DFT results

Cu2HgSnS4 in I-42m, Ge substituting for Sn, 1 in 4 / MACE-MPA-0 (machine-learned potential) / substitution energy 0.12 eV
BaSr₂MgSi₂O₈ in No. 164, substitutional S on the O site (S_O) (6-fold site), site fraction 1/24 / PBEsol+D3(BJ) / calculated largest gap near E_F 4.529 eV / calculated energy separation between the highest filled and lowest empty states 4.529 eV
Ta3V3Rh2 in R32, (10-10) surface, 6.0 Å film / MACE-MPA-0 (machine-learned potential) / surface energy 2.48 J/m²
CoTl₂GeO₆ in No. 146, substitutional Si on the Tl site (Si_Tl) (site 2 of 2), site fraction 1/8 / r²SCAN / substitution energy -4.08 eV
Rh₅PtNi₂ in No. 139, neutral Ni monovacancy (V_Ni), 32 atoms per supercell / r²SCAN / density of electronic states g(E) within roughly 0.4 eV on either side of the Fermi level 1.135 states/eV per atom / spin polarization near the Fermi level -31.09 % / net spin magnetisation per cell 18.35 Bohr magnetons / highest spin moment of any atom 1.064 Bohr magnetons
Cs₃Ag₂Cl₃Br₂ in No. 69, substitutional I on the Cl site (I_Cl) (next to 6 Cs), site fraction 1/9 / HSE06 / calculated largest gap near E_F 3.046 eV / calculated energy separation between the highest filled and lowest empty states 3.046 eV
CuAu-ordered CuInS₂, substitutional Ag on the Cu site (Ag_Cu), 12.5% Ag substitution / HSE06 / unit-cell parameter a 3.964 angstrom / lattice parameter c 5.571 angstrom / mean dopant-site bond length (CN = 4) 2.536 angstrom / atomic volume change ΔΩ/Ω_0 1.682 %
BaO8Cl2 in Fddd, neutral O vacancy (2-fold site), 44-atom cell, from the pure elements / PBEsol / E_f 0.31 eV
Ca₂Rh₃Zn in No. 166, substitutional Li on the Zn site (Li_Zn), site fraction 1/4 / PBEsol / density of electronic states g(E) within roughly 0.4 eV on either side of the Fermi level 0.899 states/eV per atom
Ti₄BN₂ in No. 63, neutral B monovacancy (V_B), 42-atom cell, chemical potentials of the pure elements / HSE06 (remark: doubtful: it includes the strain energy of another functional's geometry) / E_f 2.12 eV
TaNb₂Mo₃ in No. 38, (010)-oriented surface, 6.4 Å thick film / PBEsol / density of electronic states g(E) within roughly 0.2 eV on either side of the Fermi level 1.359 states/eV per atom
Sr2GeO4 in P21/c / LC-ωPBE / calculated largest gap near E_F 11.14 eV / calculated energy separation between the highest filled and lowest empty states 11.14 eV
NiIn₂Te₄ in No. 82, substitutional I on the Te site (I_Te), site fraction 1/20 / PET-OMat-S (machine-learned potential) / substitution energy -0.26 eV
YLuNi8Cd2 in P-4m2 / MACE-MPA-0 (machine-learned potential) / excess enthalpy over a mechanical mixture of F4̄3m YNi₄Cd and F4̄3m LuNi₄Cd 0.005 meV/atom
B₅P₂AsSb₂ in No. 5 / PBEsol (remark: doubtful) / effective mass of electrons 0.29 m_0
GeSiCSn in No. 25, (010)-oriented surface, 5.6 Å thick film / HSE06 / density of electronic states g(E) within roughly 0.2 eV on either side of the Fermi level 0.310 states/eV per atom
K₅H₃F₂ in No. 12 / HSE06 / calculated minimum direct band gap 5.192 eV
W₃Te₄ in No. 148, (0001)-oriented surface, 7.8 Å thick film / PET-OMat-S (machine-learned potential) / surface energy 0.69 J/m²
TaMo₂Si₆ in No. 21, neutral Si monovacancy (V_Si) (next to 2 Mo, 5 Si and 3 Ta), 36-atom cell, chemical potentials of the pure elements / PET-MAD-S 1.6 (machine-learned potential) / E_f 1.33 eV
Ga4AlPSb4 in R3m, (11-20) surface, 6.4 Å film / PBEsol / surface energy 0.58 J/m²
SrPbSe₂ in No. 166, (112̄0)-oriented surface, 4.4 Å thick film / PBEsol / electron affinity 2.35 eV
Co₂NiCu₃ in No. 156, (112̄0)-oriented surface, 7.4 Å thick film / r²SCAN / surface energy 2.15 J/m²
Y₅NiSe₄ in No. 87, (001)-oriented surface, 11.4 Å thick film / r2SCAN+rVV10 (remark: doubtful: the average over energy may be far from the value at the Fermi level itself, and can even change the other way) / density of electronic states g(E) within roughly 0.2 eV on either side of the Fermi level 0.692 states/eV per atom
Co₄ZnGa₃ in No. 166 / HISS (remark: doubtful: the cells may be in different spin or electronic states, so their differences needn't come from the stated change) / density of electronic states g(E) within roughly 0.2 eV on either side of the Fermi level 0.160 states/eV per atom
Ga₆AlN₇ in No. 8 / AK13 / calculated largest gap near E_F 2.828 eV / calculated energy separation between the highest filled and lowest empty states 2.828 eV
CaTiSb₂ in No. 160 / HSEsol / calculated VBM–CBM gap 0.00 eV
FrLi₂As, (010)-oriented film, ~14 Å thick, indexed on the ordered crystal's axes / HSEsol / calculated minimum direct band gap 1.142 eV
TaMo2B2 in P4/mbm / r²SCAN / unit-cell parameter a 6.099 angstrom / lattice parameter c 3.176 angstrom
Sc₂GaSn₃, (001)-oriented film, ca. 8 Å thick, in the ordered crystal's own setting, outermost Sn sites occupied by Al / HISS+SOC / work function φ 3.61 eV
CsCuZnSe₂ in No. 67 / PBEsol / mean clamped-ion dielectric constant 5.889 / static refractive index n(0) averaged over directions 2.427
hexagonal La2O3 in P-3m1, (10-11) surface, 8.9 Å film / HSE06 / ionization potential (IP) 2.96 eV
YAlGe in No. 139, neutral Al monovacancy (V_Al), 30-atom cell, chemical potentials of the pure elements / PET-OMAD-S (machine-learned potential) / E_f 0.86 eV